First-principles data

Within PBEsol at r2SCAN's lattice, the P_{In}–Se_{P} complex in indium monophosphide (InP) (charge +1, C3v symmetry, local vibrational mode: the 2nd highest of 5) (remark: may lie within the host's longitudinal optical band) is found to have a harmonic wavenumber for a supercell of 64 lattice sites with single-k-point sampling of 354 cm^-1.
Within HSE06 on r2SCAN geometries, an O atom (bonded to 4 In; 3.01 Å from the defect) (the lower in coupling of 2 such) at an O vacancy with one H 2.9 Å away (charge -1; as H on metal; the missing O was bonded to 3 In and 1 Zn; the metals nearest to the vacant site are In at 1.9 Å, In at 2.1 Å, Zn at 2.2 Å, In at 2.2 Å and In at 3.6 Å) in amorphous indium gallium zinc oxide with an atomic ratio of In:Ga:Zn = 4:1:1 (remark: such values missed their lab check; a learned potential made the glass; it may ionize in a larger cell; metals trap two of the electrons, and in HSE06 such forms are almost never as stable as charge +1) is found to have a ¹⁷O NMR quadrupolar coupling parameter C_Q of 1.65 MHz.
An O atom (bonded to 1 In and 3 Zn at 1.96 to 2.16 Å) in amorphous indium gallium zinc oxide with an atomic ratio of In:Ga:Zn = 5:1:6 (pristine, quenched model 7) was studied in r2SCAN with semicore states (remark: such values missed their lab check; a learned potential made the glass), where its ¹⁷O NMR quadrupolar coupling parameter C_Q equals -2.28 MHz.
Within r2SCAN meta-GGA, Si on La's site next to Y on La's site in hexagonal La2O3 (space group P-3m1) (charge +1) is found to have a Bader charge of one La atom 3.5 Å from the defect center of 2.12 e, a Bader charge of one O atom 4.0 Å from the defect center of -1.45 e, a Bader charge of one O atom 4.9 Å from the defect center of -1.36 e, a Bader charge of one La atom 5.0 Å from the defect center of 2.09 e, a Bader charge of one O atom 5.3 Å from the defect center of -1.40 e and a mean Bader charge on 2 La atoms at 5.3 Å from the defect centre of 2.11 e.
Within HSE06 on r2SCAN geometries, an added Ni atom in a-MgSiO3 (in charge state -1, EF = (E_VBM + E_CBM)/2, averaged over the most favourable site per cell) (remark: not checked against measurements; a learned potential made the glass) is found to have a solution energy referenced to the isolated Ni atom of -0.14 eV.
An O atom (bonded to 2 In and 1 Ga; 3.03 Å from the defect) at an O vacancy (charge 0; the missing O was bonded to 1 Ga and 3 Zn; nearest metals Zn at 1.6 Å, Ga at 1.7 Å, Zn at 2.3 Å, Zn at 2.5 Å and In at 3.2 Å) in amorphous indium gallium zinc oxide with an atomic ratio of In:Ga:Zn = 3:2:1 was studied in r2SCAN meta-GGA (remark: not checked against measurements; a learned potential made the glass; with the core hole its sign may differ), where its initial-state ΔBE(O 1s) vs. the O mean in the defect-free film equals -0.41 eV and its initial-state contribution to the O 1s binding energy shift, referenced to the same atom with no defect present equals -0.24 eV.
the elementary step Mo(CO)6* → Mo(CO)5* + CO* on the Si-terminated tetragonal MoSi2(112) slab bearing 4.8 I per nm² (1.65 nm² of surface per periodic cell) was studied in RPBE//rev-vdW-DF2, where its apparent activation barrier, referenced to the gas-phase reactant equals 2.21 eV.
the reaction NiCp(NO)* → Ni(Cp)* + NO* on Si-terminated NiSi2(111) precovered with 7.8 Cl per nm² (1.15 nm² of surface per periodic cell) was studied in optB88-vdW//rev-vdW-DF2 (remark: the same calculation in rev-vdW-DF2 missed its lab check on clean surfaces' barriers; the surface itself rearranges; the layer rearranges into a higher form than its reference, and a lower one may exist; only an estimate, as no saddle converged; it binds differently on the clean surface), where its TS energy shift, covered minus clean surface, gas-referenced equals 1.54 eV.